Simulation summary

| formula | symmetry | case | theory | result | observed |
|---|---|---|---|---|---|
| zircon-type YVO4 | - | - | r²SCAN | a-axis length 7.131 angstrom; c 6.296 angstrom; density ρ 4.229 g/cm^3; average nearest-neighbor distance 1.810 angstrom; d_min(V–first shell) 1.711 angstrom; maximum distance from V to its first-shell neighbors 1.711 angstrom | a = 7.123, c = 6.292 Å (zircon type), density = 4.23 g/cm³ (zircon, single crystal) |
| GaCl | Cmcm | - | rVV10 | a-axis length 3.786 angstrom; c 4.784 angstrom; density ρ 3.385 g/cm^3; average nearest-neighbor distance 2.462 angstrom; d_min(Cl–first shell) 2.462 angstrom; maximum distance from Cl to its first-shell neighbors 2.462 angstrom | - |
| NiZnAs | F-43m, No. 216 | - | r²SCAN | a-axis length 5.615 angstrom; density ρ 7.468 g/cm^3; average nearest-neighbor distance 2.431 angstrom | - |
| ordered MgAs0.5P3.5 | P1, No. 1 | under biaxial strain of -1% in the (001) plane | HSE | a-axis length 5.084 angstrom; lattice parameter b 5.149 angstrom; c 7.642 angstrom; density ρ 2.855 g/cm^3; average nearest-neighbor distance 2.273 angstrom; d_min(As–first shell) 2.287 angstrom | - |